Calculated properties

Cu$_4$PdSr (P$\bar{6}$m2), (0001) in-plane biaxial strain of +1.5%; N12; E$_{strained}$ − E$_{unstrained}$ 2.913 meV atom⁻¹; direction-averaged in-plane stress σ$_{ip}$ (positive for tension) 2.018 GPa